Calculations on N on O's site next to Ti on In's site in bixbyite In2O3 (Ia-3) (charge +1, spin 1/2, on the In site with 6 O at a mean 2.19 Å, about C1 symmetry, nucleus: In with 5 O at 2.18 to 2.21 Å and 1 N at 2.28 Å, 2.28 Å from the atom with the most spin) with HSE06 (remark: this charge is never the stable one) yield a quadrupolar coupling constant C$_Q$ of ¹¹⁵In of 168 MHz, an asymmetry of the EFG tensor of 0.16, an atomic spin population (Voronoi partitioning) of -0.002 electrons, a PAW-sphere s spin population of the atom of -0.005 electrons, a l = 1 component of the spin population in the atom's PAW sphere of -0.003 electrons and an integrated d spin density inside the atomic PAW sphere of 0.002 electrons. Calculations on the Li$_{Zn}$-Al$_{Zn}$ complex in InGaZnO$_4$ (P2/m, No. 10) (Ga and Zn ordered in rows, charge +1, spin 1/2, about C1 symmetry, nucleus: In with 6 O at 2.15 to 2.26 Å, 3.12 Å from the atom with the most spin) with r²SCAN on HSE06 geometries yield a quadrupolar coupling constant C$_Q$ of ¹¹⁵In of 197 MHz and an atomic spin population (Voronoi partitioning) of -0.003 electrons.